Computed values

HfS3 in P2_1/m, I on the S site (site 1 of 3), under +1.5% of biaxial strain in the (001) plane, 16.7% I / PBE+D3(BJ) / lattice constant a 5.122 Å / lattice constant b 3.626 Å / lattice constant c 9.054 Å / mean distance from the doped site to its nearest neighbour 2.565 Å / change in volume per atom 2.317 %
HfO2(010) slab in Pca2_1, 10.1 Å film / HSE06@PBE / computed smallest direct gap 5.309 eV; vs observed: bulk HfO2 (phase not stated): smallest direct gap 5.9 eV
cubic TiBaO3 / DFT (LDA) / electron effective mass 0.54 electron masses; vs observed: TiBaO3 (P4mm): electron mass 6.5 m_e (n-type)
zinc-blende SnC in F-43m / DFT (PBE) / computed band gap 0.99 eV
CuPt-ordered Ga0.5Al0.5As(11-20) slab, 12.1 Å film / MS2 / electron affinity 4.23 eV
AuAgIn in R3m, (11-20) surface, 6.2 Å film / DFT (PBEsol) / work function 4.39 eV
AlN, (0001)-oriented film, about 15 Å thick, with Ga for the outermost Al / DFT (PBEsol) / electron affinity 2.67 eV
Ni2SbPS6 in P31m, freestanding sheet, 1 layer / hybrid DFT (HSE06) (remark: doubtful) / work function 6.25 eV
PbSiCS in R3m, freestanding sheet, 1 layer / PBEsol+D3 (remark: doubtful) / ionization energy 4.27 eV
BiLi5 in R32 / SevenNet-l3i5 (machine-learned potential) / shear modulus (Hill average) 8.44 GPa / Young's modulus (Hill average) 22.56 GPa / elastic constant C11 35.53 GPa / elastic constant C12 20.95 GPa / elastic constant C13 13.35 GPa / elastic constant C33 39.91 GPa
Ni2CeB2C(100) slab in I4/mmm, 3.6 Å film / DFT (r2SCAN) / work function 4.03 eV
α-quartz GeO2 in P3221, (0001) surface, 7.7 Å film / DFT (PBE) / ionization energy 8.21 eV
Bi3V3N8 in Pm, neutral Bi vacancy (site 3 of 3), 28-atom cell, from the pure elements / DFT (LDA) (remark: doubtful: it includes the strain energy of another functional's geometry) / formation energy 4.40 eV
AgPdMn2As2 in P-4m2 / DFT (PBEsol) (remark: not the ground state) / volume 16.0 Å³ per atom
Na3OCl in Pm-3m, Br on the Cl site, 1 in 8 / DFT (LDA) / substitution energy 0.20 eV
ordered TiSi0.5Ge0.5 in Pmmm, neutral Ti vacancy (site 2 of 2), 32-atom cell, from the pure elements / DFT (PBEsol) / formation energy 1.92 eV